Calculated properties

With r²SCAN+rVV10, we obtain for the lithium strontium arsenide LiSrAs (Pnma, no. 62) a density of 4.10 g/cm^3, a decomposition energy ΔEd (compound minus competing phases) of -68 meV atom⁻¹ and an E_coh per atom of 3.43 eV per atom. Calculations on Cs2As4O7 (C2, no. 5) with r2SCAN yield a density of 4.06 g/cm^3 and a decomposition energy ΔEd (compound minus competing phases) of 41 meV atom⁻¹. Experimentally, CaZrO3 (perovskite type, Pnma) has a density of 4.621 g/cm³ (X-ray cell volume). With r2SCAN, we obtain for the calcium zirconium oxide CaZrO3 (R-3, no. 148) a density of 4.36 g/cm^3, a decomposition energy ΔEd (compound minus competing phases) of 17 meV atom⁻¹ and an E_coh per atom of 6.84 eV per atom. Calculations on the barium manganese tin antimonide Ba2Mn2SnSb3 (Immm, no. 71) with r2SCAN yield a density of 5.78 g/cm^3, a decomposition energy ΔEd (compound minus competing phases) of 46 meV atom⁻¹, an E_coh per atom of 3.41 eV per atom and an electronic DOS g(EF) of 0.36 per eV per atom. With r²SCAN+rVV10, we obtain for the barium manganese fluoride BaMn2F8 (P-1, no. 2) a density of 4.18 g/cm^3 and an E_coh per atom of 4.71 eV per atom. Calculations on the sodium nickel aluminum oxide Na2NiAlO4 (C2/m, no. 12) with r²SCAN+U yield a density of 4.24 g/cm^3 and a decomposition energy ΔEd (compound minus competing phases) of 24 meV atom⁻¹. Experiment gives CuHgSBr (orthorhombic) a density of 6.58 g/cm³ (295 K, calculated from X-ray cell). Calculations on CuHgSBr (Pmma, no. 51) with PBE yield a density of 6.24 g/cm^3, a decomposition energy ΔEd (compound minus competing phases) of 28 meV atom⁻¹ and an E_coh per atom of 2.33 eV per atom. Calculations on SrCoTeO6 (P312) with r²SCAN+U yield a density of 5.15 g/cm^3 and a decomposition energy ΔEd (compound minus competing phases) of 1 meV atom⁻¹. With r2SCAN, we obtain for Sr2BN2(N3) (P4/mmm, no. 123) a density of 3.33 g/cm^3, a decomposition energy ΔEd (compound minus competing phases) of 102 meV atom⁻¹ and an E_coh per atom of 4.96 eV per atom. Calculations on the holmium palladium silicide HoPdSi (Pnma, no. 62) with PBE yield a density of 8.86 g/cm^3, a decomposition energy ΔEd (compound minus competing phases) of 20 meV atom⁻¹ and an electronic DOS g(EF) of 0.50 per eV per atom. With r2SCAN, we obtain for the potassium iridium tin antimonide KIr2SnSb (P4/nmm, no. 129) a density of 8.58 g/cm^3, a decomposition energy ΔEd (compound minus competing phases) of 100 meV atom⁻¹, an E_coh per atom of 4.43 eV per atom and an electronic DOS g(EF) of 0.28 per eV per atom. Calculations on NaZnBi (P63/mmc) with r2SCAN yield a density of 5.88 g/cm^3, a decomposition energy ΔEd (compound minus competing phases) of 24 meV atom⁻¹ and an electronic DOS g(EF) of 0.013 per eV per atom. With r2SCAN, we obtain for CoNiBe2 (Fm-3m) a density of 6.60 g/cm^3, an E_coh per atom of 4.60 eV per atom and an electronic DOS g(EF) of 0.33 per eV per atom. Calculations on CaB2C (R-3m, no. 166) with r2SCAN yield a density of 2.60 g/cm^3, a decomposition energy ΔEd (compound minus competing phases) of 156 meV atom⁻¹, an E_coh per atom of 5.78 eV per atom and an electronic DOS g(EF) of 0.32 per eV per atom. Calculations on K2HgSnTe4 (I-42m) with r²SCAN+rVV10 yield a density of 5.58 g/cm^3, a decomposition energy ΔEd (compound minus competing phases) of -24 meV atom⁻¹ and an E_coh per atom of 2.70 eV per atom. Calculations on the copper chromium fluoride CuCrF6 (R-3, no. 148) with r2SCAN yield a density of 4.30 g/cm^3, a decomposition energy ΔEd (compound minus competing phases) of -38 meV atom⁻¹ and an E_coh per atom of 4.00 eV per atom.